First-principles data

Calculations on AlOF (No. 14) with r2SCAN yield an effective mass m_n* for electrons 7° away from [101] of 0.46 m₀, an electron effective mass along [010] of 0.47 m₀ and an effective mass m_n* for electrons 6° away from [101̄] of 0.48 m₀.

Calculations on Tl₃Al₂P₃O₁₂ (No. 62) with HSE06 yield a computed band gap of 4.67 eV.